Computed values

Sc2RuPdGa4 [Amm2]
functional: r2SCAN
remark: elastically unstable
elastic stiffness constant C11: 139 GPa
elastic stiffness constant C12: 108 GPa
elastic stiffness constant C13: 94.5 GPa
elastic stiffness constant C22: 190 GPa
elastic stiffness constant C23: 89.4 GPa
elastic stiffness constant C33: 180 GPa

Bi12CrO20 [I23]
functional: r²SCAN+U
V_zz(Bi): -62.3 ×10²¹ V/m²
Bi quadrupolar asymmetry parameter η_Q: 0.20
Bi quadrupolar coupling magnitude: 636 MHz
Bi NQR frequency ν_NQR (highest line): 106 MHz
V_zz(Cr): 0.00 ×10²¹ V/m²

Rb3NaU3Se8 [C2/m]
functional: r²SCAN+rVV10
electron effective mass m*: 3.40 mₑ

CaFeO2I [C2/m]
functional: HSE06
highest Fe on-site moment magnitude within atom-centered spheres: 3.86 μB
highest O on-site moment magnitude within atom-centered spheres: 0.11 μB

K3Sr(CO3)(PO4) [P21/m]
functional: r²SCAN + spin-orbit coupling
spin splitting ΔE_VB: 0.00 meV
valence-band linear Rashba/Dresselhaus spin-splitting coefficient: 0.00 eV Å
spin splitting of the conduction band: 0.00 meV
conduction-band spin-splitting coefficient α: 0.00 eV Å

C4H2CuN2O2 [C2/c]
functional: HSE06
highest Cu on-site moment magnitude within atom-centered spheres: 0.73 μB

Y2Pt4InSn3 [P-4m2]
functional: r2SCAN
R at λ = 450 nm: 38 %
R at λ = 550 nm: 42 %
R at λ = 633 nm: 52 %
R at λ = 650 nm: 53 %

LiTi3Se6 [P-3m1]
functional: r²SCAN+rVV10
saturation magnetisation μ_0M_s: 0.050 T
Fermi-level spin polarization: 61 %

CsI3 [Pnma]
functional: r²SCAN+rVV10
shortest I–I bond length: 2.88 Å
distance between the nearest cesium and iodine atoms: 3.73 Å

Au3Al [Pmmn]
functional: r2SCAN
CIE L*: 79
CIELAB a*: 13
b* value: 2
metric chroma C*_ab: 13

Cu2GaBSe4 [I-4]
functional: r2SCAN
Se quadrupolar asymmetry parameter η_Q: 0.99

Fe2Sb3As [Pm]
functional: HSE06
theoretical band-gap energy: 0.00 eV

La2(CN2)NCl [Cmmm]
functional: r2SCAN
electron DOS effective mass: 1.1 mₑ
conduction band effective density of states N_c at 300 K: 2.7e+19 cm⁻³
E_CB2 − E_CB1: 0.60 eV
hole mass: 1.5 mₑ
hole density-of-states effective mass: 1.7 mₑ
N_V (300 K): 5.6e+19 cm⁻³

TmAuGe [P6_3mc]
functional: r2SCAN
average Bader volume of Tm: 15.2 Å³
average Bader volume of Au: 25.0 Å³
average Bader volume of Ge: 20.1 Å³

LaPdSbO6 [P-31c]
functional: r2SCAN
elastic stiffness constant C11: 250 GPa
elastic stiffness constant C12: 131 GPa
elastic stiffness constant C13: 105 GPa
elastic stiffness constant C33: 175 GPa
elastic stiffness constant C44: 59.5 GPa
elastic stiffness constant C15: 19.2 GPa

ZrTi6Ge4 [R-3m]
functional: r2SCAN
V_zz(Zr): -8.48 ×10²¹ V/m²
Zr quadrupolar asymmetry parameter η_Q: 0.00
Zr quadrupolar coupling magnitude: 36.1 MHz
Zr NQR frequency ν_NQR (highest line): 10.8 MHz
V_zz(Ti): -3.24 ×10²¹ V/m²
Ti quadrupolar asymmetry parameter η_Q: 0.44

Cu2InGeTe4 [I-42m]
functional: r²SCAN+rVV10
CIE L*: 64
CIELAB a*: 2
b* value: -4
metric chroma C*_ab: 4

YbCmTe3 [Cmcm]
functional: r²SCAN+rVV10
average Bader charge of Yb: 1.59 e
mean net atomic charge of curium from Bader analysis: 1.64 e
average Bader charge of Te: -1.08 e

CsCo2PuCl8 [R32]
functional: r²SCAN+U
distance between the nearest cobalt and chlorine atoms: 2.20 Å
distance between the nearest plutonium and chlorine atoms: 2.76 Å
distance between the nearest cesium and chlorine atoms: 3.71 Å

Cs2MgZnAs2 [Ibam]
functional: r²SCAN + spin-orbit coupling
spin splitting ΔE_VB: 0.00 meV
valence-band linear Rashba/Dresselhaus spin-splitting coefficient: 0.00 eV Å
spin splitting of the conduction band: 0.00 meV
conduction-band spin-splitting coefficient α: 0.00 eV Å

Na2IrN [P-3m1]
functional: HSE06
theoretical band gap including spin-orbit coupling: 0.00 eV

VOF2 [P2]
functional: r²SCAN+U
electron DOS effective mass: 8.9 mₑ
conduction band effective density of states N_c at 300 K: 6.6e+20 cm⁻³
CB1–CB2 separation within the CBM spin channel: 0.02 eV
hole density-of-states effective mass: 24 mₑ
N_V (300 K): 2.9e+21 cm⁻³
energy offset ΔE to the next same-spin valence band: 0.01 eV

Pd2CuAu2 [C2/m]
functional: r2SCAN
interband ε_2 averaged over 800–2500 nm: 28

Rb2LiSb [Cmcm], 121Sb Mössbauer effect
functional: r²SCAN+rVV10
Sb isomer shift δ (vs. InSb): 1.11 mm/s
Mössbauer quadrupole coupling of antimony: -1.20 mm/s
V_zz(Sb): 2.74 ×10²¹ V/m²
Sb quadrupolar asymmetry parameter η_Q: 0.24

TiCrGaC [P-6m2]
functional: r2SCAN
imaginary part of the dielectric constant due to interband transitions at 0.5 eV: 21
imaginary part of the dielectric constant due to interband transitions at 0.75 eV: 27
imaginary part of the dielectric constant due to interband transitions at 1 eV: 35
imaginary part of the dielectric constant due to interband transitions at 1.25 eV: 27
imaginary part of the dielectric constant due to interband transitions at 1.5 eV: 22
imaginary part of the dielectric constant due to interband transitions at 2 eV: 23

Ca2NiSn3 [Fmmm]
functional: r2SCAN
maximum ρλ over the transport axes: 29.8 ×10⁻¹⁶ Ω m²

RaGdMn2O5 [P4/mmm]
functional: r²SCAN+U
saturation magnetisation μ_0M_s: 0.67 T
Fermi-level spin polarization: 2 %

C12H14FeN2O2S2 [P-1]
functional: r²SCAN + spin-orbit coupling
spin splitting ΔE_VB: 0.00 meV
valence-band linear Rashba/Dresselhaus spin-splitting coefficient: 0.00 eV Å
spin splitting of the conduction band: 0.00 meV
conduction-band spin-splitting coefficient α: 0.00 eV Å

RbAgThTe3 [Cmcm]
functional: r²SCAN+rVV10
formation energy relative to the convex hull: 0.0 meV/atom
cohesive energy: 4.16 eV atom⁻¹
density: 6.40 g/cm^3
formation energy with SOC: -1.180 eV atom⁻¹

C12H10CdN6O3 [P-1]
functional: r²SCAN+rVV10
distance between the nearest oxygen and hydrogen atoms: 0.99 Å
distance between the nearest carbon and hydrogen atoms: 1.08 Å
distance between the nearest carbon and oxygen atoms: 1.26 Å
shortest N–N bond length: 1.32 Å
distance between the nearest carbon and nitrogen atoms: 1.33 Å
distance between the nearest cadmium and nitrogen atoms: 2.30 Å

CoAl2TeO8 [Cmmm]
functional: HSE06
theoretical band-gap energy: 2.02 eV

Y2RhSn [P4/mmm]
functional: r2SCAN
ε_1 at 633 nm: -0.14
absorptive part ε_2 of the complex permittivity for 633 nm light: 22